Simulation summary

Na₄CaSb₂ (R3̄m), start: r²SCAN | G₀W₀@r²SCAN | least direct gap by G0W0 from r2SCAN: 1.82 eV | excess of the least direct gap over the band gap by G0W0 from r2SCAN: 0.03 eV
Zr₄RuAs (I422) | r²SCAN+rVV10 | net magnetic moment: 0.00 μB/atom
CaInF₃ (R3m) | r2SCAN | net magnetic moment: 0.00 μB/atom
LiMg₃Ge (P4/nmm) | r2SCAN | share of sunlight that a flat surface absorbs: 44 % | plasmonic quality −ε1/ε2 at 250 nm: 1.70 | reflectance at 250 nm: 70 % | transmittance of daylight through a film 10 nm thick: 16 %